Simulation summary

## Cd2Cs2SnTe4 (C2/m, no. 12), (010) surface plane, d_slab = 9.3 Å
r²SCAN results
surface energy: 0.25 J/m2

## HfZr2 (Cmcm, no. 63), (001) surface plane, d_slab = 12.7 Å
r²SCAN results
surface energy: 1.81 J/m2

## CuF3Tl (I4/mcm, no. 140), (100) surface plane, d_slab = 5.9 Å
GGA-PBEsol results
surface energy: 0.26 J/m2

## MoTaW2 (Imm2, no. 44), (010) surface plane, d_slab = 4.5 Å
EAM (force field) results
surface energy: 2.31 J/m2

## Pb2SeTe (P4/nmm, no. 129), (100) surface plane, d_slab = 8.9 Å
HSE12 results
remark: doubtful: it includes the strain energy of another functional's geometry
surface energy: 0.21 J/m2

## BiCa2CdSb (Cmc2_1, no. 36), (100) surface plane, d_slab = 9.3 Å
N12 results
remark: doubtful: it includes the strain energy of another functional's geometry
surface energy: 0.69 J/m2

## CaCl3Rb (P4/mbm, no. 127), (101) surface plane, d_slab = 8.7 Å
HSE results
surface energy: 0.29 J/m2

## Sr2Ag2ZrS5 (C2/m), (010) surface, 5.8 Å film
DFT-LDA results
remark: doubtful: it includes the strain energy of another functional's geometry
surface energy: 0.94 J/m2

## CoMgO3 (R-3, no. 148), (0001) surface plane, d_slab = 4.5 Å
optPBE-vdW results
remark: doubtful: it includes the strain energy of another functional's geometry
surface energy: 1.29 J/m2

## Ti3TaIn2 (P4/mmm), (110) surface, 4.6 Å film
GGA-PBEsol results
surface energy: 1.78 J/m2

## Sb5Se8 (F-43m, no. 216), (001) surface plane, d_slab = 11.7 Å
MACE-MPA-0 (machine-learned potential) results
surface energy: 0.08 J/m2

## CoSi4Ti (R-3m, no. 166), (11-20) surface plane, d_slab = 9.0 Å
HSE results
remark: doubtful: it includes the strain energy of another functional's geometry
surface energy: 1.93 J/m2

## AsCdPSi (Cc, no. 9), (010) surface plane, d_slab = 12.2 Å
PET-OMat-S (machine-learned potential) results
surface energy: 0.57 J/m2

## Nb5Ta4 (I4/mmm, no. 139), (100) surface plane, d_slab = 4.9 Å
MACE-MPA-0 (machine-learned potential) results
surface energy: 2.46 J/m2

## AgIn5Mg4 (P4/mmm, no. 123), (110) surface plane, d_slab = 6.8 Å
r²SCAN+SOC results
remark: doubtful: it includes the strain energy of another functional's geometry
surface energy: 0.64 J/m2

## LiNbOsSn (F-43m, no. 216), (110) surface plane, d_slab = 8.9 Å
rev-vdW-DF2 results
remark: doubtful: it includes the strain energy of another functional's geometry
surface energy: 2.02 J/m2